Simulation summary

RaSrSe2 (#166) was studied in PET-MAD-S 1.6 (machine-learned potential), where its elastic stiffness coefficient c44 equals 32.11 GPa, its Poisson's ratio (Hill) equals 0.232, its longitudinal sound speed in the polycrystalline material equals 3.574 km s⁻¹, its transverse acoustic velocity vT in polycrystalline form equals 2.111 km s⁻¹ and its θD from the mean sound velocity equals 212.3 K.

Ti2VAu (#123) was studied in SevenNet-0 (machine-learned potential), where its elastic stiffness coefficient c44 equals 40.71 GPa, its Poisson's ratio (Hill) equals 0.383, its longitudinal sound speed in the polycrystalline material equals 4.351 km s⁻¹, its transverse acoustic velocity vT in polycrystalline form equals 1.898 km s⁻¹ and its θD from the mean sound velocity equals 252.2 K.

Within MACE-MPA-0 (machine-learned potential), Sr2LaRuO6 (#148) (remark: not the ground state) is found to have an elastic stiffness coefficient c44 of 30.24 GPa, a highest Γ-point phonon frequency of the simulation cell of 690.6 cm^-1, a Poisson's ratio (Hill) of 0.361, a longitudinal sound speed in the polycrystalline material of 5.373 km s⁻¹, a transverse acoustic velocity vT in polycrystalline form of 2.506 km s⁻¹ and a θD from the mean sound velocity of 339.7 K.

NbMoSi2 (#156) was studied in PET-OMat-S (machine-learned potential), where its elastic stiffness coefficient c44 equals 155.4 GPa and its Poisson's ratio (Hill) equals 0.382.

CaCu2Al (#194) was studied in PET-OMat-S (machine-learned potential), where its elastic stiffness coefficient c44 equals 17.69 GPa, its Poisson's ratio (Hill) equals 0.248, its longitudinal sound speed in the polycrystalline material equals 4.700 km s⁻¹, its transverse acoustic velocity vT in polycrystalline form equals 2.719 km s⁻¹ and its θD from the mean sound velocity equals 334.4 K.

FrRbAg2Te2 (#164) was studied in PET-MAD-S 1.6+D3(BJ) (machine-learned potential), where its elastic stiffness coefficient c44 equals 10.95 GPa, its Poisson's ratio (Hill) equals 0.254, its longitudinal sound speed in the polycrystalline material equals 2.706 km s⁻¹, its transverse acoustic velocity vT in polycrystalline form equals 1.555 km s⁻¹ and its θD from the mean sound velocity equals 155.8 K.

Within PET-OMAD-S (machine-learned potential), Ca3Pt4Zn (#139) is found to have an elastic stiffness coefficient c44 of 49.29 GPa, a Poisson's ratio (Hill) of 0.356, a longitudinal sound speed in the polycrystalline material of 3.561 km s⁻¹, a transverse acoustic velocity vT in polycrystalline form of 1.683 km s⁻¹ and a θD from the mean sound velocity of 214.9 K.

Within MACE-MPA-0 (machine-learned potential), CaIrGe2 (#166) is found to have an elastic stiffness coefficient c44 of 30.24 GPa, a Poisson's ratio (Hill) of 0.380, a longitudinal sound speed in the polycrystalline material of 3.541 km s⁻¹, a transverse acoustic velocity vT in polycrystalline form of 1.557 km s⁻¹ and a θD from the mean sound velocity of 192.2 K.